Computed values

crystal & system & method & silicon–oxo Wiberg bond order (WBO) & smallest Wiberg bond order among the Si–OH bonds & maximum Si–OH Wiberg bond index \\
\hline
[SiO(OH)3]⁻ anion in water & tetrahedral geometry, singlet state & ωB97M-V/SMD//B3LYP-D4 with no outer waters & 1.11 & 0.66 & 0.67 \\